At the DFT (PBEsol) level, triclinic Cd4Sn4SeSTe6 in P-1 (constrained to the Sn4Ge4SeSTe6 lattice) shows a calculated band-gap energy of 0.00 eV.

At the r2SCAN meta-GGA level, Pb$_{3}$ZrHf$_{2}$O$_{9}$ in Cm, #8 (remark: doubtful) shows a hole effective mass m$_{h}$* harmonically averaged over directions of 0.844 m_e.

At the HSE06 hybrid DFT level, CsInTe in Cmcm, #63 shows an average DOS within approximately ±0.2 eV of the Fermi level of 0.040 states/eV per atom.

At the DFT (PBEsol) level, Co$_{3}$NiAl$_{4}$ in Im$\bar{3}$m, #229 (lattice parameters set to Co$_{3}$PtAl$_{4}$ values) shows a magnetic moment of 0.11 μ_B/atom.

According to PET-OMat-S (machine-learned potential), WCo$_{7}$ in Fm$\bar{3}$m, #225 ((001)-plane biaxial strain: +1%) has a strain energy of 1.751 meV atom⁻¹ and a mean biaxial stress (tension positive) of 2.399 GPa.

According to DFT (PBEsol), Pd$_{6}$BiTe$_{2}$ in I4mm, #107 has an atomic volume of 19.1 Å3/atom.

At the r2SCAN meta-GGA level, TiRuPtZn in F$\bar{4}$3m, #216 shows an average DOS within approximately ±0.4 eV of the Fermi level of 0.181 states/eV per atom.

According to DFT (PBEsol), IrCo$_{4}$ in C2/m, #12 has a magnetic moment of 1.20 μ_B/atom.

According to PET-OMat-S (machine-learned potential), Sr$_{3}$NiO in Pm$\bar{3}$m, #221 has a Voigt–Reuss–Hill shear modulus of 7.86 GPa, a Hill-averaged Young's modulus of 21.91 GPa, a C11 of 35.43 GPa, a C12 of 33.85 GPa, a C44 of 22.56 GPa and a Poisson's ratio (Hill) of 0.394.

At the DFT (PBEsol) level, TiNi$_{4}$Al$_{3}$ in I4/mmm, #139 (lattice parameters set to TiNi$_{4}$In$_{3}$ values) shows a calculated band-gap energy of 0.00 eV.

According to r2SCAN meta-GGA, PbSrInSbO6 in F-43m has an E$_{form}$ of -1.98 eV/atom.

According to HSEsol, Fe3Sn in P63/mmc (+1% biaxial strain in the (10-10) plane) (remark: doubtful) has a strain energy of 2.044 meV atom⁻¹ and a mean biaxial stress (tension positive) of 2.187 GPa.